DFT results

When Mg9AlPd4Cu2 [P1] (far pair) is calculated with rMS-RPBEl, the density of states within about 0.4 eV of the Fermi level is 0.339 states/eV per atom. When Ta₃Ru₂Al(110) [P4/mmm] (film thickness 4.2 Å) is calculated with SevenNet-l3i5 (machine-learned potential), the surface energy is 1.8 J/m2. We ran PBEsol on a substitutional Sn impurity at the Sb site in FrPbSb [C2/m] (site fraction 1/12) and found that its substitution energy is 0.5 eV. We ran LDA on CdInSbS(11-20) [R3m] (film thickness 6.6 Å) and found that its electron affinity is 4.3 eV. When a substitutional Os impurity at the Ru site in RuSn₂ [I4/mcm] (Os doping level: 25%) is calculated with LDA, the density of states within about 0.4 eV of the Fermi level is 0.665 states/eV per atom. When Ba₂MgS₂I₂ [I4/mmm] is calculated with r2SCAN, the mean electron effective mass is 0.50 m_e. When Ga substituting for In in CuInSn2 [P4/mmm] (25% Ga) is calculated with r2SCAN, the change in volume per atom is -2.393 %. We ran r2SCAN on Al3GaGe2O10 [Pnn2] and found that its hole mass (harmonic mean over directions) is 2.999 m_e, its median energy of the optical transitions is 12.12 eV and its energy of mixing from Ga2GeO5 and Al2GeO5 in the Pnnm structure is -0.033 meV/atom.